DFT results

bare Ru(0001) surface, reaction [C4H7O]* + Ru(chd)(CO)3 → [C4H7O]Ru(chd)(CO)2* + CO (Ru(chd)(CO)3 = tricarbonyl(1,3-cyclohexadiene)ruthenium) at a full inhibitor layer of butanal (bound by butanal → C4H7O* + ½ H2; 3.8 per nm²), supercell area of 1.57 nm² by r²SCAN+rVV10 (remark: not checked against measurements) => reaction energy to the adsorbed products, relative to the separated reactants 1.08 eV, reaction energy between isolated reactants and isolated products 1.09 eV
interstitial H in loosely packed, low-density amorphous InGaZnO4 (5.24 g/cm³), N = 168 atoms, sample 6 by HSE06 + transition-state theory with r²SCAN prefactors (remark: a learned potential made the glass; the activation energy is too high, to judge by measurements) => common logarithm of the defect's diffusion coefficient in cm² s⁻¹, charge state +1, 100 °C -20.9, common logarithm of the defect's diffusion coefficient in cm² s⁻¹, charge state +1, 200 °C -16.8, common logarithm of the defect's diffusion coefficient in cm² s⁻¹, charge state +1, 300 °C -14.1, common logarithm of the defect's diffusion coefficient in cm² s⁻¹, charge state +1, 400 °C -12.3
vacuum-separated HfO2 (101) slab containing 8 cation planes and constructed from the non-centrosymmetric orthorhombic structure (space group Pca2_1), P ∥ c, 1 HCl(ads) per face, 36 Å² cell by r²SCAN+rVV10 (remark: not checked against measurements; it may have no barrier to the lower form; only metastable) => deviation of the cation interplanar spacing d_7,8 from its bulk value (planes indexed from the surface with positive polarization charge) -6.6 %
amorphous Ga-Zn-O with Ga:Zn = 1:1, Zn atom (bonded to 4 O at 1.96 to 2.10 Å), non-defective cell, melt-quench realization 2 by LAK on r²SCAN geometries (remark: such values missed their lab check; a learned potential made the glass) => ⁶⁷Zn quadrupole coupling C_Q (eQV_zz/h) 16.2 MHz